Computed values

α-Al2O3, Ru_Al center, charge +2, spin 3/2, about C3 symmetry, nucleus: Al with 6 O at 1.80 to 2.06 Å, 2.88 Å from the atom with the most spin, mean of 3 alike / DD-PBE0 on HSE06 geometries (remark: the isotropic part lacks core polarization) / ²⁷Al isotropic hyperfine coupling constant 4.19 MHz / ²⁷Al anisotropic hyperfine constant b (A∥ = a + 2b) 0.98 MHz
grain boundary diffusion of Mg along the Σ7 (321)[-111] symmetric tilt boundary in fcc Rh / PBEsol (remark: the same calculation in r2SCAN missed its lab check) / E(substitutional Mg) − E(most stable Mg state there) 0.00 eV / energy difference between the substitutional Mg–vacancy pair on Rh sites and the most stable state of Mg there 0.54 eV / relative energy of the Mg interstitial or interstitialcy, referenced to the most stable Mg state there 1.61 eV
GaAs, Ga_As–H_i, charge state -1, Cs symmetry / r²SCAN (remark: the cell may be too small) / ⟨d(H–Ga)⟩ (defect H, 2 neighbors, 64-site cell, 1 k-point) 1.645 Å / total magnetic moment (spin contribution) 0 Bohr magnetons
breaking of the silicon-oxygen (Si-O) bond of Si(CH2OH)(OH)2-OSiH3, a cluster model of a low-k film or a silane monolayer, by H3PO4 in water, associative pathway, 3 additional explicit waters, etchant concentration 1 mol/L / LC-ωPBE-D3(BJ)/SMD//B3LYP-D4 (remark: this method missed its lab check) / ΔG of the reactant complex vs. separated reactants (25 °C) 10.5 kJ/mol / Gibbs free energy of the first intermediate (adduct) relative to the separated reactants at 25 °C 48.0 kJ/mol / relative Gibbs energy of TS2 (hydrogen transfer, 25 °C, separated reactants as zero) 62.7 kJ/mol / Gibbs energy ΔG of the 2nd intermediate (addition complex) relative to the infinitely separated reactants at 25 °C 59.2 kJ/mol / Gibbs free energy change from the isolated reactants to transition state 3 (silicon–oxygen bond scission) at 25 °C 63.6 kJ/mol / Gibbs free energy of the product complex relative to the separated reactants at 25 °C 26.4 kJ/mol